{"formula": "diamond cubic Si", "sg": "Fd-3m", "case": "As on Si's site next to interstitial F, charge +1, spin 1/2, about Cs symmetry, nucleus: Si with 4 Si at 2.34 to 2.35 Å, 5.59 Å from the atom with the most spin", "xc": "HSE06 hybrid DFT", "remark": "this charge is never the stable one; probably depends on the cell's size", "Voronoi atomic spin population ρ [electrons]": 0.013, "spin-up minus spin-down s occupation in the atom's PAW sphere [electrons]": 0.002, "l = 1 component of the spin population in the atom's PAW sphere [electrons]": 0.003}
{"formula": "quartz (SiO2)", "sg": "P3221", "case": "fluorine interstitial defect, charge 0, spin 1/2, about C1 symmetry, nucleus: Si with 1 F at 1.62 Å and 4 O at 1.62 to 2.04 Å, 2.04 Å from the atom with the most spin", "xc": "PBEsol on HSE06 geometries", "Voronoi atomic spin population ρ [electrons]": -0.008}